Within r2SCAN meta-GGA, Cd1 Hg1 S2 (#166) is found to have a V/N of 26.5 Å³ per atom.

Within DFT (PBEsol), YTi3O6 (R3) is found to have a theoretical energy band gap of 0.00 eV.

An Ag atom occupying a Ti lattice site in rock-salt TiC (#225) (1-in-16 replacement) was studied in r2SCAN+D3(BJ), where its substitution energy equals 7.62 eV.

S4 Sn1 V1 (#13) was studied in rVV10, where its V/N equals 21.2 Å³ per atom.

an O3 Os1 Tl1(11-20) slab (#148) (10.7 Å thick layer) was studied in HSE12s+SOC, where its ionization potential equals 4.62 eV.

Zr2MoSi6 (C222) was studied in r2SCAN meta-GGA, where its cell length a equals 4.850 angstrom, its cell parameter along the b axis equals 8.537 angstrom, its unit cell dimension c equals 6.696 angstrom, its ρ equals 5.354 g/cm^3, its avg. NN distance r_NN equals 2.584 angstrom and its minimum interatomic distance equals 2.557 angstrom.

Within SevenNet-0 (machine-learned potential), Cu1 Ru2 Ti3 (#123) is found to have a V/N of 14.7 Å³ per atom.

Nb substituting for Cr in Cr3Ir (Pm-3n) (1 in 24) was studied in DFT (PBEsol), where its D(E) averaged from about 0.4 eV below to about 0.4 eV above E_F equals 1.349 states/eV per atom.